Calculated properties

Q: What does r²SCAN + spin-orbit coupling give for BaPt2P3 (space group P21/c)?
A: The valence-band spin splitting is 0.00 meV, the k-linear spin-splitting coefficient of the valence band is 0.00 eV Å, the conduction-electron spin splitting is 0.00 meV and the spin-splitting parameter α of the conduction band is 0.00 eV Å.

Task: estimate the r²SCAN + spin-orbit coupling result for orthorhombic WCr$_2$Si$_6$ (space group C222, #21).
Answer: valence-band spin splitting 2 meV, k-linear spin-splitting coefficient of the valence band 0.12 eV Å and conduction-electron spin splitting 0.00 meV

Q: What does r²SCAN + spin-orbit coupling give for sodalite-type Li$_4$Be$_3$(PO$_4$)$_3$Br?
A: The valence-band spin splitting is 0.00 meV and the conduction-electron spin splitting is 0.00 meV.

Task: estimate the r²SCAN + spin-orbit coupling result for 9R perovskite barium metasilicate.
Answer: valence-band spin splitting 0.00 meV, k-linear spin-splitting coefficient of the valence band 0.00 eV Å, conduction-electron spin splitting 0.00 meV and spin-splitting parameter α of the conduction band 0.00 eV Å

Q: What does r²SCAN + spin-orbit coupling give for HgGa2I2 (space group R-3m)?
A: The valence-band spin splitting is 0.00 meV, the k-linear spin-splitting coefficient of the valence band is 0.00 eV Å, the conduction-electron spin splitting is 0.00 meV and the spin-splitting parameter α of the conduction band is 0.00 eV Å.

Q: What does r²SCAN + spin-orbit coupling give for monoclinic C$_6$H$_8$N$_2$O$_4$ (space group P2$_1$/c, #14)?
A: The valence-band spin splitting is 0.00 meV, the k-linear spin-splitting coefficient of the valence band is 0.00 eV Å, the conduction-electron spin splitting is 0.00 meV and the spin-splitting parameter α of the conduction band is 0.00 eV Å.

Task: estimate the r²SCAN + spin-orbit coupling result for monoclinic WO3 (space group P21/c).
Answer: valence-band spin splitting 0.00 meV, k-linear spin-splitting coefficient of the valence band 0.00 eV Å, conduction-electron spin splitting 0.00 meV and spin-splitting parameter α of the conduction band 0.00 eV Å

Q: What does r²SCAN + spin-orbit coupling give for C₁₅H₁₆AgN₃O₃S (space group P1̄, #2)?
A: The valence-band spin splitting is 0.00 meV, the k-linear spin-splitting coefficient of the valence band is 0.00 eV Å, the conduction-electron spin splitting is 0.00 meV and the spin-splitting parameter α of the conduction band is 0.00 eV Å.

Task: estimate the r²SCAN + spin-orbit coupling result for monoclinic Sr$_6$Lu$_2$Al$_4$O$_{15}$ (space group C2, #5).
Answer: valence-band spin splitting 12 meV and conduction-electron spin splitting 0.00 meV

Task: estimate the r²SCAN + spin-orbit coupling result for trigonal AgInMo$_2$O$_8$ (silver indium molybdate) (space group P$\bar{3}$m1, #164).
Answer: valence-band spin splitting 0.00 meV, k-linear spin-splitting coefficient of the valence band 0.00 eV Å, conduction-electron spin splitting 0.00 meV and spin-splitting parameter α of the conduction band 0.00 eV Å

Q: What does r²SCAN + spin-orbit coupling give for cubic RhPSe (space group P2$_1$3, #198)?
A: The valence-band spin splitting is 35 meV and the conduction-electron spin splitting is 40 meV.

Task: estimate the r²SCAN + spin-orbit coupling result for PdSO4 (space group C2/c).
Answer: valence-band spin splitting 0.00 meV, k-linear spin-splitting coefficient of the valence band 0.00 eV Å, conduction-electron spin splitting 0.00 meV and spin-splitting parameter α of the conduction band 0.00 eV Å

Task: estimate the r²SCAN + spin-orbit coupling result for BaCd2As2S6 (space group Cmce).
Answer: valence-band spin splitting 0.00 meV, k-linear spin-splitting coefficient of the valence band 0.00 eV Å, conduction-electron spin splitting 0.00 meV and spin-splitting parameter α of the conduction band 0.00 eV Å

Q: What does r²SCAN + spin-orbit coupling give for orthorhombic RbKPtS$_2$ (space group Imm2, #44)?
A: The valence-band spin splitting is 0.00 meV and the conduction-electron spin splitting is 5 meV.

Task: estimate the r²SCAN + spin-orbit coupling result for monoclinic Fr$_2$H$_2$Se (space group C2/c, #15).
Answer: valence-band spin splitting 0.00 meV, k-linear spin-splitting coefficient of the valence band 0.00 eV Å, conduction-electron spin splitting 0.00 meV and spin-splitting parameter α of the conduction band 0.00 eV Å

Task: estimate the r²SCAN + spin-orbit coupling result for trigonal Ca$_2$IBr$_3$ (space group P$\bar{3}$m1, #164).
Answer: valence-band spin splitting 0.00 meV, k-linear spin-splitting coefficient of the valence band 0.00 eV Å, conduction-electron spin splitting 0.00 meV and spin-splitting parameter α of the conduction band 0.00 eV Å

Q: What does r²SCAN + spin-orbit coupling give for vacancy-ordered double perovskite rubidium hexabromotitanate(IV)?
A: The valence-band spin splitting is 0.00 meV, the k-linear spin-splitting coefficient of the valence band is 0.00 eV Å, the conduction-electron spin splitting is 0.00 meV and the spin-splitting parameter α of the conduction band is 0.00 eV Å.

Task: estimate the r²SCAN + spin-orbit coupling result for monoclinic C$_{10}$H$_{18}$CaCl$_2$F$_2$N$_2$O$_4$ (space group P2$_1$, #4).
Answer: valence-band spin splitting 0.00 meV and conduction-electron spin splitting 0.00 meV

Task: estimate the r²SCAN + spin-orbit coupling result for orthorhombic C$_{12}$H$_{16}$N$_6$Zn (space group Fddd, #70).
Answer: valence-band spin splitting 0.00 meV, k-linear spin-splitting coefficient of the valence band 0.00 eV Å, conduction-electron spin splitting 0.00 meV and spin-splitting parameter α of the conduction band 0.00 eV Å

Q: What does r²SCAN + spin-orbit coupling give for triclinic C$_7$H$_6$ClFN$_2$S (space group P$\bar{1}$, #2)?
A: The valence-band spin splitting is 0.00 meV, the k-linear spin-splitting coefficient of the valence band is 0.00 eV Å, the conduction-electron spin splitting is 0.00 meV and the spin-splitting parameter α of the conduction band is 0.00 eV Å.

Q: What does r²SCAN + spin-orbit coupling give for tetragonal K$_2$NaScF$_6$ (space group I4/m, #87)?
A: The valence-band spin splitting is 0.00 meV, the k-linear spin-splitting coefficient of the valence band is 0.00 eV Å, the conduction-electron spin splitting is 0.00 meV and the spin-splitting parameter α of the conduction band is 0.00 eV Å.

Q: What does r²SCAN + spin-orbit coupling give for AcWO4Br (space group C2/m)?
A: The valence-band spin splitting is 0.00 meV, the k-linear spin-splitting coefficient of the valence band is 0.00 eV Å, the conduction-electron spin splitting is 0.00 meV and the spin-splitting parameter α of the conduction band is 0.00 eV Å.

Task: estimate the r²SCAN + spin-orbit coupling result for CsPtHCl6 (space group P1).
Answer: valence-band spin splitting 32 meV and conduction-electron spin splitting 0.00 meV

Q: What does r²SCAN + spin-orbit coupling give for HgICl2 (space group P-1)?
A: The valence-band spin splitting is 0.00 meV, the k-linear spin-splitting coefficient of the valence band is 0.00 eV Å, the conduction-electron spin splitting is 0.00 meV and the spin-splitting parameter α of the conduction band is 0.00 eV Å.

Task: estimate the r²SCAN + spin-orbit coupling result for CsKNaBi (space group P-3m1).
Answer: valence-band spin splitting 0.00 meV, k-linear spin-splitting coefficient of the valence band 0.00 eV Å, conduction-electron spin splitting 0.00 meV and spin-splitting parameter α of the conduction band 0.00 eV Å

Q: What does r²SCAN + spin-orbit coupling give for GeH2At2 (space group C2/m)?
A: The valence-band spin splitting is 0.00 meV, the k-linear spin-splitting coefficient of the valence band is 0.00 eV Å, the conduction-electron spin splitting is 0.00 meV and the spin-splitting parameter α of the conduction band is 0.00 eV Å.

Task: estimate the r²SCAN + spin-orbit coupling result for tetragonal Ba$_2$Sr$_2$P$_2$O (space group I4/mmm, #139).
Answer: valence-band spin splitting 0.00 meV, k-linear spin-splitting coefficient of the valence band 0.00 eV Å, conduction-electron spin splitting 0.00 meV and spin-splitting parameter α of the conduction band 0.00 eV Å

Task: estimate the r²SCAN + spin-orbit coupling result for hexagonal K$_3$Mo$_2$O$_6$F$_3$ (space group P6$_3$/mmc, #194).
Answer: valence-band spin splitting 0.00 meV, k-linear spin-splitting coefficient of the valence band 0.00 eV Å, conduction-electron spin splitting 0.00 meV and spin-splitting parameter α of the conduction band 0.00 eV Å

Q: What does r²SCAN + spin-orbit coupling give for PbTe5O11 (space group C2/c)?
A: The valence-band spin splitting is 0.00 meV, the k-linear spin-splitting coefficient of the valence band is 0.00 eV Å, the conduction-electron spin splitting is 0.00 meV and the spin-splitting parameter α of the conduction band is 0.00 eV Å.

Q: What does r²SCAN + spin-orbit coupling give for orthorhombic BaSn$_2$O$_3$ (space group Pnn2, #34)?
A: The valence-band spin splitting is 0.00 meV and the conduction-electron spin splitting is 0.00 meV.

Task: estimate the r²SCAN + spin-orbit coupling result for rhombohedral RbLiGa$_2$H$_8$ (space group R$\bar{3}$, #148).
Answer: valence-band spin splitting 0.00 meV, k-linear spin-splitting coefficient of the valence band 0.00 eV Å, conduction-electron spin splitting 0.00 meV and spin-splitting parameter α of the conduction band 0.00 eV Å

Q: What does r²SCAN + spin-orbit coupling give for triclinic C$_7$H$_{16}$N$_2$O$_4$S (space group P$\bar{1}$, #2)?
A: The valence-band spin splitting is 0.00 meV, the k-linear spin-splitting coefficient of the valence band is 0.00 eV Å, the conduction-electron spin splitting is 0.00 meV and the spin-splitting parameter α of the conduction band is 0.00 eV Å.